Calculated properties

| crystal | space group | case | method | remark | result | observed |
|---|---|---|---|---|---|---|
| rhombohedral GaYCO | R-3m | uniaxial [1-100] strain of -4.5% | PBEsol | - | lowest Γ-point phonon frequency excluding acoustic modes (imaginary reported as negative) 85.85 cm⁻¹; average high-frequency dielectric constant 8.343; n∞ (orientational average) 2.888 | - |
| tetragonal Hf-Mn-Au compound Hf₂MnAu | P4/mmm | lattice parameters set to Hf₂MoAu values | HSE06 | - | lowest Γ-point phonon frequency excluding acoustic modes (imaginary reported as negative) 82.97 cm⁻¹ | - |
| NaLaRuH6 | F-43m | - | PBEsol | - | calculated Eg 2.20 eV | - |
| Au2TiAl | P4/mmm | - | r²SCAN | doubtful | avg. Fermi velocity vF 5.962 10⁵ m/s | - |
| monoclinic TaTi₂GeSi₅ | C2 | - | r²SCAN | - | volume per atom 14.4 Å3/atom | - |
| cubic Be₄Se₃O | P-43m | +2% uniaxial deformation along [110], cell otherwise fixed | SOGGA11-X | - | calculated Eg 4.37 eV | - |
| KPbIrH6 | P3m1 | - | r²SCAN | - | static relative permittivity 22.3 | - |
| orthorhombic Sr₂GeO₄ | Ama2 | under biaxial strain of -3% in the (010) plane | PBEsol | - | E(ε) − E(0) 8.767 meV/atom; mean in-plane stress (negative in compression) -3.072 GPa | - |
| monoclinic Y₄GePTe₂ | P2/m | - | PBEsol | - | volume per atom 25.7 Å3/atom | - |
| rhombohedral Ti-Au compound TiAu₃ | R-3m | - | r²SCAN | - | net magnetic moment μ 0.50 Bohr magnetons per atom | - |
| 1T-PdTe₂ | - | uniaxial [11-20] strain of +1% | HSE06 | - | lowest Γ-point phonon frequency excluding acoustic modes (imaginary reported as negative) 58.89 cm⁻¹ | - |
| orthorhombic Ca-Pd-Au compound Ca₂PdAu | Immm | - | HSE06 | - | volume per atom 23.3 Å3/atom | - |
| trigonal ordered InP₀.₂₅Sb₀.₇₅ | P3m1 | - | vdW-DF | - | density of states N(E) averaged over approximately EF ± 0.2 eV 0.071 states/eV per atom | - |
| monoclinic niobium oxide Nb₂O₅ | C2/m | uniaxial [100] strain of +0.8% | SOGGA11 | doubtful: it relaxed to a cell whose proportions differ from the given one's by over 8%; without LO-TO splitting | maximum zone-center phonon frequency (no LO-TO splitting) 942 cm⁻¹ | unstrained Nb2O5 (N, C2/m): highest zone-centre phonon = 995 cm⁻¹ (298 K) |
| monoclinic indium titanium chloride In₂TiCl₆ | C2/m | - | r2SCAN+rVV10 | doubtful | me* 1.39 m_e | - |
| tetragonal magnesium gold zinc selenide MgAuZn₂Se₄ | I-42m | under biaxial strain of -1.2% in the (001) plane | r2SCAN+SOC | - | volume per atom 24.0 Å3/atom | - |
| hexagonal titanium zinc indium oxide Ti₄ZnInO₂ | P-6m2 | - | MACE-MPA-0 (machine-learned potential) | - | polycrystalline shear modulus in the Voigt-Reuss-Hill approximation 52.92 GPa; VRH Young's modulus 141.2 GPa; C11 183.2 GPa; C12 91.16 GPa; C13 133.3 GPa; C33 243.9 GPa | - |
| tetragonal Pt-Ag compound Pt₈Ag | I4/mmm | - | r²SCAN | - | density of states N(E) averaged over approximately EF ± 0.2 eV 1.327 states/eV per atom | - |
| rhombohedral lead tin selenide Pb₆SnSe₇ | R-3m | - | PET-MAD-S 1.6 (machine-learned potential) | without LO-TO splitting | maximum zone-center phonon frequency (no LO-TO splitting) 159 cm⁻¹ | - |
| monoclinic TaRbOI₂Br₂ | C2 | - | rVV10 | - | polycrystalline transverse sound velocity 1.581 km s⁻¹; Debye temperature derived from elastic moduli 166.3 K | - |
| cubic Zr-Pt-Co-Al compound ZrPtCoAl | F-43m | - | HSE06 | not the ground state | lowest Γ-point phonon frequency excluding acoustic modes (imaginary reported as negative) 146.6 cm⁻¹ | - |
| β-cristobalite AlPO4 | F-43m | - | PBEsol | - | E_form -2.72 eV per atom | AlPO4 (berlinite, P3121): formation enthalpy = -1733.4 kJ/mol (298.15 K) |
| CuAu-I ordered In₀.₅Ga₀.₅As | - | uniaxial [001] strain of +1% | PBEsol | - | lowest Γ-point phonon frequency excluding acoustic modes (imaginary reported as negative) 58.34 cm⁻¹; orientation-averaged phonon thermal conductivity at room temperature 17.93 W/(m·K); κ_lat ⊥ c at room temperature 18.21 W/(m·K); κL,c(300 K) 17.36 W/(m·K); lattice thermal conductivity (κxx + κyy + κzz)/3 at room temperature with one isotope per element 18.01 W/(m·K) | unstrained In0.5Ga0.5As (alloy, F-43m): thermal conductivity = 0.05 W/(cm K) (polycrystal, lattice part, minimum of the alloy series) |
| trigonal strontium ruthenium oxide SrRu₂O₆ | P-31m | - | PBEsol+DMFT | - | highest long-lived on-site d-electron moment in the paramagnetic (PM) phase 0.794 Bohr magnetons; largest equal-time local magnetic moment of any d shell 1.859 Bohr magnetons; quasiparticle mass renormalisation 1.932 | - |